Simulation summary

Task: estimate the r²SCAN result for La2ScAg (space group Imm2).
Answer: g(E$_F$) 1.23 per eV per atom

Q: What does r2SCAN+rVV10 give for Ag4Te2SeS5 (space group Amm2)?
A: The g(E$_F$) is 0.23 per eV per atom.

Task: estimate the r²SCAN result for the Ta-Cu-Zn compound TaCuZn (space group I4mm).
Answer: g(E$_F$) 0.47 per eV per atom

Q: What does r2SCAN+rVV10 give for Cu$_2$HgSe$_2$SnTe$_2$ (space group Fmm2)?
A: The g(E$_F$) is 0.041 per eV per atom.

Task: estimate the r²SCAN result for Sr$_3$RuO$_6$ (strontium ruthenium oxide) (space group P2$_1$/c).
Answer: g(E$_F$) 0.36 per eV per atom

Q: What does r2SCAN+U give for EuCr(PO4)2 (space group C2/c)?
A: The g(E$_F$) is 0.43 per eV per atom.

Task: estimate the r²SCAN result for the Ni-Rh-Pt compound Ni$_4$Rh$_4$Pt (space group I4/mmm).
Answer: g(E$_F$) 0.79 per eV per atom

Q: What does r²SCAN give for the Pd-Au-Sn compound Pd$_{14}$AuSn (space group Amm2)?
A: The g(E$_F$) is 1.19 per eV per atom.

Task: estimate the r²SCAN result for Sc3NiRh2 (space group P4/mmm).
Answer: g(E$_F$) 0.48 per eV per atom

Q: What does r²SCAN give for Y$_2$MnPdC (yttrium manganese palladium carbide) (space group P4/mmm)?
A: The g(E$_F$) is 0.50 per eV per atom.

Q: What does r²SCAN give for the Ti-Co-Zn compound Ti$_5$CoZn$_4$ (space group P4/mmm)?
A: The g(E$_F$) is 0.43 per eV per atom.

Task: estimate the r²SCAN result for the Hf-Rh-Pt compound Hf$_2$RhPt$_9$ (space group P4/mmm).
Answer: g(E$_F$) 0.70 per eV per atom

Task: estimate the r²SCAN result for the Hf-Rh-Al compound HfRhAl$_5$ (space group P4/mmm).
Answer: g(E$_F$) 0.29 per eV per atom

Q: What does r²SCAN give for ordered ZrAgGe$_{0.5}$Si$_{0.5}$As (space group P-4m2)?
A: The g(E$_F$) is 0.18 per eV per atom.

Q: What does r2SCAN+rVV10 give for Th4GeAsSe2 (space group P2/m)?
A: The g(E$_F$) is 0.62 per eV per atom.

Task: estimate the r²SCAN result for the Pd-Au compound PdAu (space group C2/m).
Answer: g(E$_F$) 0.53 per eV per atom

Q: What does r²SCAN give for CaNiGe$_2$ (calcium nickel germanide) (space group Cmcm)?
A: The g(E$_F$) is 0.42 per eV per atom.

Task: estimate the r²SCAN result for the Mn-Pd-Al compound MnPd$_3$Al$_4$ (space group P4/mmm).
Answer: g(E$_F$) 0.34 per eV per atom

Q: What does r²SCAN give for the Zr-Al compound Zr$_4$Al (space group I4/m)?
A: The g(E$_F$) is 1.19 per eV per atom.

Q: What does r²SCAN give for the Sr-Y-Pd compound Sr$_2$YPd$_9$ (space group R-3m)?
A: The g(E$_F$) is 0.55 per eV per atom.

Q: What does r²SCAN give for the Li-In compound Li$_7$In$_2$ (space group P-3m1)?
A: The g(E$_F$) is 0.45 per eV per atom.

Task: estimate the r²SCAN result for C15 LaMg$_2$ (space group Fd-3m).
Answer: g(E$_F$) 0.74 per eV per atom

Task: estimate the r²SCAN result for the Ca-Rh-Ir compound Ca$_4$RhIr (space group C2/c).
Answer: g(E$_F$) 0.39 per eV per atom

Q: What does r²SCAN give for the Ru-Rh-Al compound RuRh$_4$Al$_5$ (space group P4/mmm)?
A: The g(E$_F$) is 0.23 per eV per atom.

Task: estimate the r²SCAN result for AsN$_2$Np$_2$ (space group P-3m1).
Answer: g(E$_F$) 0.58 per eV per atom

Q: What does r²SCAN give for the Ti-Ta-Bi compound Ti$_4$TaBi (space group P-1)?
A: The g(E$_F$) is 0.67 per eV per atom.

Task: estimate the r²SCAN result for the Ti-Ir-In compound Ti$_5$Ir$_4$In (space group P4/mmm).
Answer: g(E$_F$) 0.58 per eV per atom

Task: estimate the r²SCAN result for V$_{12}$MoSi$_3$ (vanadium molybdenum silicide) (space group Pmmm).
Answer: g(E$_F$) 0.89 per eV per atom

Q: What does r²SCAN give for the Ca-Pt-Ag compound Ca$_2$Pt$_2$Ag (space group Immm)?
A: The g(E$_F$) is 0.31 per eV per atom.

Q: What does r²SCAN give for the Mg-Tl compound Mg$_2$Tl (space group P-62m)?
A: The g(E$_F$) is 0.34 per eV per atom.

Task: estimate the r²SCAN result for Ni$_2$RhSb (nickel rhodium antimonide) (space group P4/mmm).
Answer: g(E$_F$) 0.52 per eV per atom

Q: What does r²SCAN give for the La-Y-Mg-Ag compound LaYMg$_2$Ag$_4$ (space group R-3m)?
A: The g(E$_F$) is 0.75 per eV per atom.